Calculated properties

## (101)-oriented ThNiSn surface (space group Pnma)
DFT-r2SCAN results
adsorption energy of undissociated CH4 with the run's XC functional: -0.23 eV
final-state energy E_FS for CH4 dissociation onto adjacent sites, with this calculation's XC functional: -0.31 eV